Computed values

Formula & Space group & System & Method & Au RMS thermal displacement per Cartesian direction at 298 K from PBEsol [Å] \\
\hline
ThAu$_2$Si$_2$ & I4/mmm, No. 139 & element: Au & PBEsol, harmonic & 0.102 \\
SrAu$_2$Si$_2$ & I4/mmm, No. 139 & element: Au & PBEsol, harmonic & 0.104 \\
PdAu4 & I4/m & element: Au & PBEsol, harmonic & 0.083 \\